Zn3BeTe4 (P-43m) was studied in Boltzmann equation in the hybrid HSE06, where its off-diagonal share of the lattice thermal conductivity at 300 K in an HSE06 BTE calculation equals 0.93 %, its highest-to-lowest directional ratio of lattice thermal conductivity κl at 300 K obtained by solving the BTE with HSE06 equals 1.00, its HSE06-BTE phonon thermal conductivity at 300 K, minimised over all directions equals 15.04 W m-1 K-1, its HSE06 mean relative line width of the phonon modes at 300 K from the Peierls-Boltzmann equation equals 0.65 % and its orientation-averaged phonon thermal conductivity at 300 K calculated with the HSE06 hybrid functional equals 15.04 W m-1 K-1.

Pd4S (P-421c) was studied in G₀W₀@r²SCAN, where its hot-electron lifetime at 2 eV (G0W0) equals 7.6 fs, its G₀W₀ IMFP for 2 eV electrons equals 3.4 nm, its G₀W₀ IMFP for 5 eV electrons equals 1.29 nm, its G0W0 hole lifetime at 2 eV equals 2.3 fs and its hole λ_inel (2 eV, G₀W₀) equals 0.3 nm.